When a substitutional S impurity at the Si site in MoSi₂ in I4/mmm, #139 is calculated with PBEsol + defect scattering theory (remark: not checked against measurements; only the initial slope, as a whole at.% may add far less; may not be converged with the cell's size), the Δρ0,avg/c in the dilute limit is 41.6 μΩ cm per at.%. When the first transition state in the aqueous oxidation of the Si-Si bond of SiH2-SiH2 in the ring SiH2(SiH2)4 (a cluster model of amorphous silicon) by HO2⁻ (3 further explicit waters, etchant at 1 mol/L, multistep oxidation; at this point: Si-O forms) is calculated with B3LYP-D4/C-PCM, the Si(central)–Si(leaving) bond length is 2.346 Å, the unsigned wavenumber of the imaginary mode is 73 1/cm, the Si-O distance (forming bond) is 2.363 Å and the entering group–reaction centre–leaving group angle is 84 deg. When Mg-substituted polar orthorhombic ZrO₂ with Mg on 3.12% of cation sites and 1.56% of the O sites vacant to compensate it ((111) film, equibiaxial strain -2%, one SQS realization, cell contents Zr₃₁MgO₆₃) is calculated with r²SCAN+rVV10 (remark: not checked against measurements), the unit-cell parameter a is 5.217 Å, the b-axis length is 5.032 Å and the unit-cell edge c is 5.060 Å. When Zr(NEtMe)4 adsorbed on bare Mo(110) (coverage 0.65 per nm², intact) is calculated with r²SCAN+rVV10, the Bader charge on the adsorbate (net, positive for electron loss) is -0.45 e and the Δφ upon adsorption is -1.56 eV. When anatase TiO2 with 1 Ba for Ti and 2 Ta for Ti in 16 formula units (lowest arrangement found, stress-free, space group P1) is calculated with r²SCAN+rVV10 (remark: not checked against measurements), the proportion of the valence band edge derived from oxygen states is 0.95 and the Ti character of the CBM is 0.94. We ran LAK on r²SCAN geometries on an In atom (bonded to 5 O; 3.48 Å from the defect) at an O vacancy holding two H (charge 0; as two H on metals; the missing O was bonded to 1 In and 3 Zn; nearest metals Zn at 1.9 Å, In at 2.0 Å, Zn at 2.1 Å, Zn at 2.9 Å and Zn at 3.1 Å) in a-InGaZnO₄ at a low density of 4.75 g/cm³ (remark: such values missed their lab check, which had only other elements; a learned potential made the glass) and found that its C_Q (e²qQ/h) of ¹¹⁵In is 236 MHz. When the reaction Ru(Me-amd)2(CO)2* → Ru(Me-amd)(CO)2* + Me-amd* on Ru/Si-terminated CsCl-type RuSi(110) (Me-amd: N,N'-dimethylacetamidinate) is calculated with RPBE//rev-vdW-DF2 (remark: this method puts whole depositions too far uphill), the ΔrE for separately adsorbed species is -1.39 eV. When the La_Hf defect at the head-to-tail 90° (011) domain wall in Pca21 HfO₂ (twin by axis permutation (a,c,b), exchanging b and c, net defect charge -1, position (0, 0, 0) in the nonpolar prototype cell, A_wall = 74 Å² per defect) is calculated with r²SCAN+rVV10 (remark: not checked against measurements; the periodic cell distorts the wall's potential step; the wall slides freely from some places; the wall is held partway through a step, so it depends on the defects' spacing; uncorrected for its images' field, which can attract the wall), the binding energy of the defect to the domain wall, positive for attraction is 0.174 eV. When the reaction MoCl5 → MoCl4* + Cl* at a full inhibitor layer of acetic acid (bound by AcOH + OH* → C2H3O2* + H2O; 5.4 per nm²), less one molecule per cell, on amorphous Al2O3 with 7.2 OH per nm² (1.11 nm² cell, gas at 10 Pa) is calculated with transition-state theory on r²SCAN+rVV10 (remark: not checked against measurements; a structure isn't fully relaxed; from a constrained structure, not a true saddle; one patch of a glass that a learned potential made; the product can fall back, so it assumes a further step that takes 1 s; the reference layer relaxed to a lower form; the slab has a lower form; with estimated vibrations), the base-10 logarithm of the per-site net rate in s⁻¹ at 250 °C, assuming no competing reactions is -28.0, the base-10 logarithm of the per-site net rate in s⁻¹ at 400 °C, assuming no competing reactions is -24.8 and the base-10 logarithm of the per-site net rate in s⁻¹ at 550 °C, assuming no competing reactions is -22.8. We ran HISS on the Ag interstitial in 4H-SiC (N↑ − N↓ equivalent to 1 μB at q = 0 and 0 μB at q = -1, higher-lying local minimum at q = -1) (remark: one charge is never the lowest (negative U)) and found that its mass-weighted displacement ΔQ between charge states 0 and -1 is 1.53 amu^½ Å and its largest shift in atomic position between the relaxed 0 and -1 charge states is 0.11 Å. When the O-O pair (Oᵢ–Oᵢ) in beta-Ga₂O₃ (most favourable atomic arrangement for each defect charge) is calculated with HSE06 (remark: not checked against measurements), the formation energy change ΔE_form at the VBM for defect charge -2 and a -1.5% hydrostatic change in cell volume is 252 meV, the formation energy change ΔE_form at the VBM for defect charge -2 and a +1.5% hydrostatic change in cell volume is -249 meV, the change in defect formation energy at -2% biaxial strain in the (001) plane for charge state -2, with the Fermi level at the VBM is 355 meV, the change in defect formation energy at +2% biaxial strain in the (001) plane for charge state -2, with the Fermi level at the VBM is -497 meV, the formation energy change ΔE_form at the VBM for defect charge -2 (uniaxial stress ∥ [100], -1% strain) is 2 meV and the formation energy change ΔE_form at the VBM for defect charge -2 (uniaxial stress ∥ [100], +1% strain) is 5 meV. We ran HSE06 on r²SCAN+rVV10 geometries on Ca-doped antipolar orthorhombic Pbca Hf₀.₅Zr₀.₅O₂ with 3.12% Ca on the cation sites and 1.56% charge-compensating O vacancies on the O sites (in-plane cell vectors of the polar phase's (001) plane scaled by 0% biaxial strain, own orientation of lowest energy, one special quasi-random Zr₁₆Hf₁₅CaO₆₃ cell) (remark: not checked against measurements) and found that its ΔE relative to the polar Pca2_1 film is -8.6 meV per formula unit. We ran PBEsol on HSE06 geometries on the mean line of the regular O atoms inside the amorphous SiO2 in a stack of monoclinic HfO2(001) on amorphous SiO2 (remark: one small model of the interface) and found that its σ(ΔEB) over atoms for O 1s (initial state) is 0.17 eV. When the Mg interstitial in zinc-blende GeSi in F4̄3m, #216 (ordered structure, +2 charge state, defect concentration 1×10²⁰ cm⁻³, electron-phonon scattering neglected) is calculated with PBEsol (partly with r²SCAN force constants) + T-matrix and Boltzmann transport (remark: the same calculation in r2SCAN missed its lab check on dopants that give free carriers; the real, disordered material conducts heat much less well), the LTC at 300 K with the defect modelled as massless and altering only the interatomic force constants is 80.3 W/mK. When B trapped at a vacancy of Cu in CuAl2 in I4/mcm (B next to 2 Cu and 8 Al, including the vacancy's formation, B taken from α-rhombohedral B, removed Cu referred to the pure element) is calculated with PBEsol on rescaled r²SCAN geometries (remark: not checked against measurements), the energy of solution ΔE_sol (ZPE not included) is 1.59 eV. When one N atom replacing one O atom in amorphous In-Ga oxide (In:Ga atomic ratio 1:5) (O site originally coordinated by three Ga atoms at 1.83, 1.95 and 1.95 Å) is calculated with r2SCAN (remark: a learned potential made the glass; not checked against measurements, and a related check on crystals missed; one site in one model), the O vacancy filling energy relative to ½N₂ (q = 0 empty, q = -1 filled, EF at the CBM, negative if exothermic) is -0.20 eV and the O vacancy filling energy relative to ½N₂ (q = +2 empty, q = -1 filled, EF at the CBM, negative if exothermic) is 0.24 eV.